Calculated properties

Within r2SCAN, an O atom (bonded to 1 In, 1 Ga and 2 Zn at 1.85 to 2.21 Å) in melt-quenched amorphous InGaZnO4 (quench rate 3 K/ps) (sample 1, generated by quenching, no defect introduced) (remark: such values missed their lab check; a learned potential made the glass) is found to have a quadrupole coupling C_Q of ¹⁷O of 3.23 MHz and a field-gradient asymmetry η of 0.55.
the gas-phase dissociative ionization e⁻ + WCp → W + Cp⁺ + 2 e⁻ was studied in B2GP-PLYP-D3(BJ)//ωB97X-D3(BJ) (remark: not checked against measurements; a ground state's spin is unsure; a structure keeps a stray imaginary mode), where its thermochemical threshold energy at 0 K equals 11.97 eV.
a free-standing (111) film of 5 cation layers cut from polar orthorhombic (Pca21) ZrO2 (polar axis c, with 1 NH3 taken up on each face per 46 Å² cell) was studied in LDA on r2SCAN+rVV10 geometries (remark: not checked against measurements; sensitive to the arrangement of H), where its vacuum level at the polarization's positive face minus that at its negative face equals -1.29 eV.
Within ωB97M-V//r2SCAN+rVV10, CHF3 adsorbed on H-terminated Si(111), with one H on each top Si atom (adsorbed without dissociation, 0.87/nm²) (remark: not checked against measurements) is found to have an adsorption energy (negative if bound) of -0.15 eV.